Computed values

With r²SCAN+rVV10, we obtain for KNa2In3I6 (C2/m) a shortest Na–I distance of 3.18 Å, a shortest In–I distance of 3.32 Å and a shortest K–I distance of 3.40 Å.
Calculations on lithium fluoroborate (LiBF4) (P3_121) with r2SCAN meta-GGA yield an electron band mass of 0.72 m0.
Calculations on YCu3Zn (I4mm) with r2SCAN meta-GGA yield a formation enthalpy of -0.17 eV per atom.
With r²SCAN+U, we obtain for SrNi2V2O8 (R-3) a net spin moment of 0.00 Bohr magnetons per atom.
With r2SCAN meta-GGA, we obtain for InAm2SbO7 (Imma) a formation enthalpy of -2.50 eV per atom.
With r²SCAN+rVV10, we obtain for CuInGa4Te8 (P-42m) a shear modulus G of 20.8 GPa, a Young's modulus E of 52.7 GPa, a transverse contraction ratio of 0.27, a mass per unit volume of 5.74 g cm⁻³, a K of 37.5 GPa and an elastic anisotropy (universal index) of 0.92.
Calculations on LaPt2CuZn (I-4m2) with r2SCAN meta-GGA yield a hyperbolic window width of 0.00 eV and a mean imaginary part of the interband dielectric function from 800 to 2500 nm of 38.
With r2SCAN meta-GGA, we obtain for Ca2NiRhGa (Imm2) a product of resistivity and electron mean free path along the least favourable axis of 19.8 ×10⁻¹⁶ Ω m².
Calculations on HfTi2Mo (P4/mmm) with r2SCAN meta-GGA yield a modulus of the titanium nuclear quadrupole coupling e²Qq/h of 10.1 MHz, a frequency of the uppermost Ti NQR line of 2.17 MHz, a Vzz(Mo) of 6.76 ×10²¹ V/m², an asymmetry parameter η of the Mo EFG tensor of 0.00, a modulus of the molybdenum nuclear quadrupole coupling e²Qq/h of 3.60 MHz and a frequency of the uppermost Mo NQR line of 1.08 MHz.
Calculations on Y3ScAl8 (P3m1) with r2SCAN meta-GGA yield an incompressibility of 87 GPa.
With r2SCAN meta-GGA, we obtain for Nb14RhIr (Cmmm) a product of resistivity and electron mean free path along the least favourable axis of 11.0 ×10⁻¹⁶ Ω m².
Calculations on Rb2Ni2US4 (C2/m) with HSE06 hybrid DFT yield a calculated VBM–CBM gap of 1.39 eV.